K4MnCl6 (R-3c): calculated and measured properties

Density
- expt.: 2.3 g/cm³ (chloromanganokalite)
- calculated, r2SCAN+U+rVV10: 2.35 g/cm³
- calculated, r2SCAN meta-GGA: 2.29 g/cm³